* anion dissociation (Si(CF<sub>3</sub>)Cl<sub>3</sub>⁻ → Si(CF<sub>3</sub>)Cl<sub>2</sub>⁻ + Cl, gas phase): ωB97M-V//ωB97X-D3(BJ) (remark: not checked against measurements) energy of dissociation at 0 K 2.50 eV
* dissociation of SnCl<sub>2</sub>(AsH<sub>3</sub>)⁺ into SnCl<sub>2</sub>⁺ and AsH<sub>3</sub> in the gas phase: ωB97M-V//ωB97X-D3(BJ) (remark: not checked against measurements) energy of dissociation at 0 K 1.50 eV
* gas-phase fragmentation of precursor ion [Si(SiH<sub>3</sub>)]⁻ to product ion [SiH<sub>3</sub>]⁻ by neutral loss of Si: ωB97M-V//ωB97X-D3(BJ) (remark: not checked against measurements) energy of dissociation at 0 K 2.74 eV
* F⁻ formation from gas-phase PdF<sub>3</sub>⁻ by neutral loss of PdF<sub>2</sub>: ωB97M-V//ωB97X-D3(BJ) (remark: not checked against measurements; a ground state's spin is unsure) energy of dissociation at 0 K 3.20 eV
* unimolecular decomposition of the free RuOF4 cation to O + RuF4⁺: ωB97M-V//ωB97X-D3(BJ) (remark: not checked against measurements; unsure, as CCSD(T) disagrees; a ground state's spin is unsure) energy of dissociation at 0 K 2.58 eV
* the gas-phase dissociation SbOCl2⁻ → SbOCl⁻ + Cl: ωB97M-V//ωB97X-D3(BJ) (remark: not checked against measurements) energy of dissociation at 0 K 3.88 eV
* reaction Co(OH)⁺(g) → Co⁺(g) + OH(g): ωB97M-V//ωB97X-D3(BJ) (remark: not checked against measurements) energy of dissociation at 0 K 2.97 eV
* the gas-phase dissociation AlFCl2⁺ → AlFCl⁺ + Cl: ωB97M-V//ωB97X-D3(BJ) (remark: not checked against measurements) energy of dissociation at 0 K 1.49 eV